First-principles data

| Compound | Space group | Theory | Density [g/cm³] | Energy above competing phases [meV/atom] |
|---|---|---|---|---|
| Cu2ZnO4 | I41/amd | r2SCAN+U | 5.59 | 75 |